Computed values

crystal  symmetry  case  theory  result
Be2 N3 P1  Cmc21  -  r2SCAN+rVV10  ρ 3.24 g/cc; energy relative to the most stable decomposition products -170 meV atom⁻¹; atomisation energy per atom 5.51 eV per atom
TiTa2Nb2  C2/m  -  PBEsol with the coupling to phonons, with spin-orbit coupling  Sommerfeld constant γ calculated with spin-orbit interaction 48.56 mJ/(mol K²)
Ba5In4Te4S7  Imm2  -  DFT-r2SCAN  magnetic moment 0.0 μ_B/atom
cubic GaN  -  carriers: electrons  full matrix elements in PBEsol, on HSE06's bands  μe from full e–ph matrix elements 2200 cm2/V·s
enargite-type Cu3PS4  -  -  DFT-r2SCAN  BTE-calculated LTC along the a axis at room temperature using r2SCAN 4.41 W/m-K; lattice thermal conductivity along the b axis at room temperature (BTE, r2SCAN) 4.14 W/m-K; c-axis κ_lat at room temperature from first-principles Boltzmann transport (r²SCAN) 5.73 W/m-K; phonon mean-free-path at a normalised accumulated thermal conductivity of 0.5 at room temperature (Peierls–Boltzmann equation, r²SCAN) 138.4 nm; directionally averaged lattice thermal conductivity κl at room temperature for a monoisotopic composition (Peierls–Boltzmann equation, r2SCAN) 4.78 W/m-K; Γ_4ph/Γ_total of heat-carrying phonons at room temperature (r2SCAN, BTE) 12.8 %
Ga4 Sb2 Se1 Sn1  I-4  (2 1 1) slab  DFT-r2SCAN  surface energy γ 0.6 J/m2
alpha-MnSe  Fm-3m  -  DFT-r2SCAN  max. atomic moment 4.37 μ_B; saturation magnetic polarisation Js 0.00 T; ferromagnetic stabilization energy relative to the lowest competing magnetic order -94 meV per magnetic atom
titanium vanadium oxide TiVO4  I41md  -  r2SCAN+U  bulk modulus B 256 GPa